Compound & Space group & System & Functional & Remark & Energy barrier for H$_2$S(ads) dissociation from a machine learning force field (MLFF), with structures optimised by the same model [eV] & E$_{TS}$ for H$_2$S dissociation (relaxed and evaluated with an ML potential) [eV] & E$_{ads}$(dissociated H$_2$S, adjacent fragments, MLIP//MLIP) [eV] \\
\hline
chalcopyrite CuGaTe2 & I-42d & (110) surface & PET-MAD, on structures that it relaxed and DFT didn't & on (110), S next to Ga, H to Te & 0.40 & -0.30 & -0.55 \\